DFT results

PrAlGe in #109, (112)-oriented surface, terminated by Ge over Pr / r2SCAN meta-GGA / work function 3.9 eV
Sc3IrC4 in Immm, (112) surface, ending in C over Sc / r2SCAN meta-GGA / work function 3.6 eV
PrMn$_{2}$Si$_{2}$ in #139, (001)-oriented surface, terminated by half a layer of Pr over Si / r2SCAN meta-GGA / work function 2.4 eV
LaRhIn in #189, (10$\bar{1}$0)-oriented surface, terminated by La over Rh / r2SCAN meta-GGA / work function 2.8 eV
BiInTaO6 in P42nm, (001) surface, ending in BiO2 over TaO2 / r2SCAN meta-GGA / work function 5.2 eV
NdZn$_{2}$ in #74, (110)-oriented surface, terminated by Zn over Nd / r2SCAN meta-GGA / work function 3.3 eV
FeNiRh$_{4}$Al$_{2}$ in #123, (101)-oriented surface, terminated by FeNi over 2 Rh / r2SCAN meta-GGA / work function 4.0 eV
Au2Ga2Sn in P63/mmc, (10-11) surface, ending in GaSn over Au / r2SCAN meta-GGA / work function 4.3 eV
Zr3RhPd2Al3 in P-62m, (0001) surface, ending in Pd2Al3 over Zr3Rh / r2SCAN meta-GGA / work function 4.3 eV
DyZn$_{12}$ in #139, (110)-oriented surface, terminated by 2 Zn over 2 Zn and DyZn$_{2}$ / r2SCAN meta-GGA / work function 4.4 eV
bcc calcium, (100)-oriented surface, terminated by Ca over Ca / r2SCAN meta-GGA / work function 2.8 eV [experiment: Ca (Fm-3m): work function = 2.9 eV (photoelectric, photocathode table)]
Sr$_{3}$MnN$_{4}$ in #1, (001)-oriented surface, terminated by SrN over N / r2SCAN meta-GGA / work function 2.0 eV
orthorhombic osmium diboride in #59, (001)-oriented surface, terminated by Os over 2 B / r2SCAN meta-GGA / work function 4.0 eV
ZrTi$_{4}$N in #15, (20$\bar{1}$)-oriented surface, terminated by N over ZrTi$_{4}$ / r2SCAN meta-GGA / work function 4.4 eV
Ti$_{4}$O$_{3}$N in #221, (210)-oriented surface, terminated by Ti$_{2}$O$_{2}$ over Ti$_{2}$ON / r2SCAN meta-GGA / work function 3.1 eV
La$_{2}$MgCu$_{2}$ in #127, (110)-oriented surface, terminated by La over 2 Mg / r2SCAN meta-GGA / work function 3.0 eV
NdRh3Si2(110) in Imma, terminated by Rh over Nd / r2SCAN meta-GGA / work function 3.3 eV
Pd$_{21}$Ge$_{8}$ in #88, (110)-oriented surface, terminated by 2 Pd over Pd / r2SCAN meta-GGA / work function 4.7 eV
NdNi2Si2(101) in I4/mmm, terminated by Si over Ni / r2SCAN meta-GGA / work function 4.8 eV
TmAu$_{2}$ in #139, (101)-oriented surface, terminated by Au over Tm / r2SCAN meta-GGA / work function 4.5 eV
Ba$_{5}$Nb$_{2}$O$_{9}$(O$_{2}$) in #15, (11$\bar{1}$)-oriented surface, terminated by O over Ba$_{3}$O$_{4}$ / r2SCAN meta-GGA / work function 3.8 eV
WNi$_{6}$Ga in #123, (101)-oriented surface, terminated by half a layer of NiGa over 2 Ni / r2SCAN meta-GGA / work function 4.6 eV
C15 NbCo$_{2}$ in #227, (110)-oriented surface, terminated by half a layer of Co over NbCo / r2SCAN meta-GGA / work function 4.3 eV
Er5Au2Bi in I4/mcm, (110) surface, ending in 2 Er over Au / r2SCAN meta-GGA / work function 3.1 eV